Computed values

- Hf₂Se₁₀SnZr₂ in P3̄m1, #164, point defect V_Zr⁰, supercell of 45 atoms: r²SCAN+D3(BJ) average nearest-neighbor outward relaxation at the defect site -0.140 Å, largest atomic shift in the host crystal 0.155 Å
- LaSnZr₂(001) surface in Cmcm, #63, slab thickness = 4.4 Å: PET-OMat-S (machine-learned potential) specific surface energy 1.15 J/m^2
- Fe₃Ga₂ in R3̄m, #166: r2SCAN magnetization M 1.43 μ_B/atom
- Ag₃AlGa₂S₆ in P31m, #157: PBEsol (remark: doubtful) mh* (harmonic average over directions) 0.550 m0